- Pb2PuO4 (P4/nmm): r2SCAN+rVV10 shear elastic modulus 34 GPa, elastic modulus (E) 83 GPa
- tungsten chromium boride WCrB₄ (P6/mmm): DFT-r2SCAN shear elastic modulus 192 GPa, elastic modulus (E) 466 GPa
- EuSi2 (I41/amd): DFT-r2SCAN shear elastic modulus 49 GPa, elastic modulus (E) 117 GPa
- K3Au3Sb2 (R-3m): r2SCAN+rVV10 shear elastic modulus 11.9 GPa, elastic modulus (E) 30.9 GPa